Computed values

cubic AgSe2 [Pa-3] | linear response in PBEsol | electron-phonon coupling λ 0.69
tetragonal BaMgSiH [P4/nmm] | linear response in PBEsol | electron-phonon coupling λ 0.48